DFT results

## Nb(110) + 3.3 Br nm⁻² (terrace), etch step *NbBr2 + *Br → NbBr3(g) (the Nb is an adatom, and takes Br from the terrace), in-plane supercell area: 1.23 nm2
r2SCAN+rVV10 results
remark: not checked against measurements
reaction energy (to the adsorbed products, before desorption): 0.21 eV

## Al(CH₃CH(CH₂)CH₃)2Cl → Al(CH₃CH(CH₂)CH₃)Cl + CH₃CH(CH₂)CH₃ (all species adsorbed, RhAl(110), Al/Rh termination)
optB88-vdW//rev-vdW-DF2 results
remark: this method puts whole depositions too far uphill; an adsorbate has partly split
reaction energy (each species adsorbed separately): 0.03 eV

## SiIOCH(CH₂N(CH₃)₂)(CH₃)* → SiOCH(CH₂N(CH₃)₂)(CH₃)* + I* on the Ni/Si-terminated NiSi(111) surface
r2SCAN+rVV10//rev-vdW-DF2 results
remark: not checked against measurements
reaction energy (each species adsorbed separately): -1.30 eV

## clean TiN(100), reaction MoF6 → MoF5* + F* at a full inhibitor layer of acetylacetone (enol) (bound by Hacac → C5H7O2* + ½ H2; 3.4 per nm²), 1.78 nm² periodic slab model
optB88-vdW//r2SCAN+rVV10 results
remark: not checked against measurements; a product has no bond to the surface, and might desorb; its electronic state is in doubt
reaction energy (from the separated reactants to the adsorbed products): -2.30 eV

## amorphous SiO₂ with 4.1×10¹⁴ OH/cm², reaction [C4H9O3P]H* + MoCl5 → [C4H9O3P]MoCl4* + HCl at a full inhibitor layer of butylphosphonic acid (bound by BuPO3H2 + OH* → PC4H10O3* + H2O; 3.4 per nm²), 1.45 nm² periodic slab model
HSE06-D3(BJ)//r2SCAN+rVV10 results
remark: not checked against measurements; a chelated product may be lower; one patch of a glass that a learned potential made; the slab has a lower form
reaction energy (from the separated reactants to the adsorbed products): -0.77 eV
reaction energy (from the separated reactants to the separated products): -0.10 eV

## surface step CH₂CHCHCHO* + O* → CH₂CHCHCO* + OH* on the (0001) face of ruthenium
optB88-vdW//rev-vdW-DF2 results
remark: not checked against measurements
reaction energy (each species adsorbed separately): 0.42 eV

## bare W(110), reaction Hf(OiPr)4 → C12H27HfO4* + H* (by C-H scission; Hf(OiPr)4 = tetraisopropoxohafnium) at a full inhibitor layer of butanethiol (bound by BuSH → C4H9* + S* + ½ H2; 2.7 per nm²), less one molecule per cell,, 1.48 nm² cell
rev-vdW-DF2//r2SCAN+rVV10 results
remark: not checked against measurements; no path to this product was searched; the inhibitors move aside, over an unknown barrier
reaction energy (from the separated reactants to the adsorbed products): -1.88 eV

## the reaction CCHCHC* → CHCHC* + C* on Mo(321)
RPBE//rev-vdW-DF2 results
remark: not checked against measurements
reaction energy (each species adsorbed separately): -0.14 eV

## AlN(0001) with θ(NH₂) = 0.75 and θ(NH₃) = 0.25 per top-layer Al atom, reaction N-H* + Hf(NEtMe)4 → N-Hf(NEtMe)3* + HNEtMe (Hf(NEtMe)4 = tetrakis(ethylmethylamido)hafnium), 1.00 nm² periodic slab model
ωB97M-V//r2SCAN+rVV10 results
remark: not checked against measurements; the polar slab has an unscreened field
reaction energy (from the separated reactants to the adsorbed products): -0.36 eV
reaction energy (from the separated reactants to the separated products): 0.12 eV
reaction energy (from the separated reactants to the separated products, with the surface annealed): -1.70 eV
desorption energy of the gaseous product: 0.48 eV

## otherwise clean Ge(001)-2×1 under +1.5% in-plane strain, reaction Cl* + H* → HCl(g) (recombinative desorption) at neighbouring atoms of two dimers in one row (Ge-Cl and Ge-H), 2.64 nm² simulation cell
r2SCAN+rVV10 results
remark: not checked against measurements
reaction energy (to the separated products): 1.81 eV
reaction energy (to the adsorbed products, before desorption): 1.42 eV
desorption energy of the gaseous product: 0.38 eV

## surface step NH₃* + O* → NH₂* + OH* on the (211) face of iridium
rev-vdW-DF2 results
remark: not checked against measurements
reaction energy (each species adsorbed separately): -0.32 eV

## W(C₆H₆)* → W* + C₆H₆* on Si-terminated WSi₂(112) in its tetragonal structure
RPBE//rev-vdW-DF2 results
remark: this method puts whole depositions too far uphill
reaction energy (each species adsorbed separately): 1.73 eV